MACE-MPA-0 (machine-learned potential) predicts that GaCo₄CaSrB₃ (C2, no. 5) (remark: doubtful: the cell and its end members may not have kept one structure) has a mixing enthalpy with respect to F222 SrCaCo₄Ga₄ and F222 SrCaCo₄B₄ of 54.53 meV per atom.
MACE-MPA-0 (machine-learned potential) predicts that Ga₃Co₄CaSrB (C2, no. 5) (remark: doubtful: the cell and its end members may not have kept one structure) has a mixing enthalpy with respect to F222 SrCaCo₄Ga₄ and F222 SrCaCo₄B₄ of 2.500 meV per atom.